Computed values

orthorhombic Al2Ca3Si2 in Immm, (010) surface plane, 11.1 Å thick film by rVV10 (remark: doubtful: it includes the strain energy of another functional's geometry) => surface energy per unit area 1.02 J/m2
tetragonal GeMoSi in P4/nmm, (100) surface plane, 6.8 Å thick film by PET-OMat-S (machine-learned potential) => surface energy per unit area 1.84 J/m2
Mg3N2 in P63/mmc, (10-10) surface, 6.0 Å film by SevenNet-0 (machine-learned potential) => surface energy per unit area 1.08 J/m2
MgHfAs2 in R-3m, (11-20) surface, 7.6 Å film by MS1 (remark: doubtful: it includes the strain energy of another functional's geometry) => surface energy per unit area 0.97 J/m2
hexagonal In2La3Mg3Pd in P-62m, (10-10) surface plane, 13.2 Å thick film by DFT-PBEsol => surface energy per unit area 1.06 J/m2
monoclinic In2Pd8Zn in C2/m, (110) surface plane, 11.7 Å thick film by r²SCAN+SOC (remark: doubtful: it includes the strain energy of another functional's geometry) => surface energy per unit area 1.56 J/m2
cubic CoNiZnZr in F-43m, (110) surface plane, 8.5 Å thick film by r²SCAN+rVV10 => surface energy per unit area 2.09 J/m2
MgZrRh in Pnma, (001) surface, 16.3 Å film by DFT-r2SCAN => surface energy per unit area 1.93 J/m2
Sc2ZrAl5 in I4/mmm, (100) surface, 6.1 Å film by DFT-PBEsol => surface energy per unit area 1.54 J/m2
tetragonal AlMg2NaS4 in I-42m, (100) surface plane, 9.0 Å thick film by DFT-PBEsol => surface energy per unit area 0.76 J/m2
rhombohedral AgAuPt2Sc4 in R-3m, (11-20) surface plane, 11.7 Å thick film by r²SCAN+SOC (remark: doubtful: it includes the strain energy of another functional's geometry) => surface energy per unit area 1.24 J/m2
orthorhombic AgIn2SbTe2 in Cmc21, (100) surface plane, 13.7 Å thick film by DFT-HSE06 => surface energy per unit area 0.19 J/m2
BaCuBi in I41md, (110) surface, 5.0 Å film by MACE-MPA-0 (machine-learned potential) => surface energy per unit area 0.45 J/m2
trigonal BaP2Pt2Y in P-3m1, (11-20) surface plane, 6.2 Å thick film by DFT-HSE06 (remark: doubtful: it includes the strain energy of another functional's geometry) => surface energy per unit area 1.18 J/m2
trigonal MgPb2S3 in P-3m1, (10-10) surface plane, 13.8 Å thick film by DFT-r2SCAN => surface energy per unit area 0.46 J/m2
monoclinic Ba5Bi2O2 in C2/m, (010) surface plane, 11.1 Å thick film by PBEsol+D3 (remark: doubtful: it includes the strain energy of another functional's geometry) => surface energy per unit area 0.66 J/m2
Ca2Ge3O8 in C2/m, (110) surface, 15.4 Å film by DFT (LDA) (remark: doubtful: it includes the strain energy of another functional's geometry) => surface energy per unit area 1.35 J/m2
hexagonal Pd5Pt in P-6m2, (11-20) surface plane, 8.2 Å thick film by TM (remark: doubtful: it includes the strain energy of another functional's geometry) => surface energy per unit area 2.23 J/m2
tetragonal Ca5Se4Te in I4/m, (001) surface plane, 11.9 Å thick film by DFT-HSE06 => surface energy per unit area 0.35 J/m2
RbPbTlBr6 in P312, (11-20) surface, 3.8 Å film by DFT-r2SCAN => surface energy per unit area 0.12 J/m2
orthorhombic Mo2NbW3 in Imma, (110) surface plane, 8.1 Å thick film by DFT-PBEsol => surface energy per unit area 3.70 J/m2
monoclinic Al7Ga5 in C2/m, (100) surface plane, 6.6 Å thick film by MACE-MPA-0 (machine-learned potential) => surface energy per unit area 0.62 J/m2
Ti2NbSb in P4/mmm, (110) surface, 12.2 Å film by MACE-MPA-0 (machine-learned potential) => surface energy per unit area 1.31 J/m2
monoclinic MoTa2W4 in Cm, (010) surface plane, 11.2 Å thick film by PET-OMat-S (machine-learned potential) => surface energy per unit area 2.96 J/m2